[rev-vdW-DF2] Hf2Ti2C3N (space group R-3m), neutral Hf vacancy, 32-atom cell, from the pure elements (remark: doubtful: it includes the strain energy of another functional's geometry): defect formation enthalpy ΔH_f = 8.74 eV
[PET-OMat-S (machine-learned potential)] BeSrSbH (space group P3m1, trigonal), neutral Be self-interstitial (Be(i)), 72-atom supercell, elemental reference states: defect formation enthalpy ΔH_f = 2.25 eV
[r2SCAN] ZnNi2Mn (space group P4/mmm, tetragonal), neutral missing Ni atom (VNi), 32-atom supercell, elemental reference states: defect formation enthalpy ΔH_f = 1.39 eV
[PBEsol] PtIrW2 (space group P4/mmm, tetragonal), neutral B interstitial (B(i)), 36-atom supercell, elemental reference states (remark: doubtful): defect formation enthalpy ΔH_f = 0.84 eV
[LDA] InZnNO (space group Pca21, orthorhombic), neutral missing O atom (VO), 32-atom supercell, elemental reference states (remark: doubtful: it includes the strain energy of another functional's geometry): defect formation enthalpy ΔH_f = 4.70 eV
[SevenNet-0 (machine-learned potential)] CuK2Br3 (space group Pnma, orthorhombic), neutral missing K atom (VK) (7-fold site), 48-atom supercell, elemental reference states: defect formation enthalpy ΔH_f = 2.57 eV
[HSE06] Sr2RuGa3 (space group P63/mmc), neutral Sr vacancy, 36-atom cell, from the pure elements (remark: doubtful: it includes the strain energy of another functional's geometry): defect formation enthalpy ΔH_f = 1.58 eV
[HSE06] AlGa3PAs3 (space group Pmm2, orthorhombic), neutral antisite Ga on the P sublattice (GaP), 32-atom supercell, elemental reference states (remark: doubtful: it includes the strain energy of another functional's geometry): defect formation enthalpy ΔH_f = 3.43 eV
[WC] Y3VO7 (space group C2221), neutral Y vacancy (6-fold site), 44-atom cell, from the pure elements (remark: doubtful: it includes the strain energy of another functional's geometry): defect formation enthalpy ΔH_f = 13.78 eV
[PBEsol] Bi2In5Te (space group Fmm2, orthorhombic), neutral missing Te atom (VTe), 32-atom supercell, elemental reference states: defect formation enthalpy ΔH_f = 1.41 eV
[LDA] ZnTi2Sb3 (space group P-4m2, tetragonal), neutral missing Ti atom (VTi), 24-atom supercell, elemental reference states (remark: doubtful: it includes the strain energy of another functional's geometry): defect formation enthalpy ΔH_f = 2.38 eV
[PBEsol] TiHf2S5Se, neutral missing S atom (VS) (site 3 of 5) in a sheet, 27-atom supercell, elemental reference states (remark: doubtful): defect formation enthalpy ΔH_f = 2.70 eV